Computed values

Compound, Symmetry, Case, Functional, Remark, Specific surface energy [J/m2]
Tl3AsSe3(111) surface, #8, -, r2SCAN+rVV10, -, 0.21
Ta2LaSrO3N3(11-1) surface, #8, -, r2SCAN, -, 1.51
Ti4La4BaO15(0001) surface, #158, -, r2SCAN, may be polar, 1.14
Ti2Sc2N3(101) surface, #12, -, r2SCAN, -, 1.81
RbH2I3O9(001) surface, #1, -, r2SCAN+rVV10, -, 0.40
ordered HgSe0.25S0.75(110) surface, #31, -, r2SCAN+rVV10, perhaps lowered by a distortion, 0.29
δ-Ni3Sb(100) surface, -, spin polarization neglected, r2SCAN, -, 1.30
InAuMg2S4(31-3) surface, #8, -, r2SCAN, perhaps lowered by a distortion, 0.44
MgAg2GeS4(010) surface, #7, -, r2SCAN, -, 0.36
Al3CuGd(100) surface, #107, -, r2SCAN, -, 1.46
Sc2CuSe4(311) surface, #227, -, r2SCAN+rVV10, -, 0.74
V3Sr2O9(11-1) surface, #9, -, r2SCAN, perhaps lowered by a distortion, 0.76
Sc2Ba2O5(010) surface, #55, -, r2SCAN, -, 0.78
ScMnBi2O6(110) surface, #2, -, r2SCAN, -, 0.58
Nb2HfC2(0001) surface, #166, -, r2SCAN, -, 2.65
TiPdF6(2-1-16) surface, #148, -, r2SCAN, -, 0.58
LTT NiNd2O4(112) surface, -, -, r2SCAN, -, 1.14
IrMn8(210) surface, #139, -, r2SCAN, -, 2.00
V2In2O7(110) surface, #12, -, r2SCAN, -, 0.88
WZnSr2O6(010) surface, #14, -, r2SCAN, -, 1.01
GaCoZr(10-11) surface, #189, -, r2SCAN, -, 2.03
ScRu4Ga3, Im-3m, (110) surface, r2SCAN, -, 1.98
ordered PbZr0.5Ti0.5O3(110) surface, #99, -, r2SCAN, -, 0.94
AgCu2PSe4, I-42m, (101) surface, r2SCAN, -, 0.31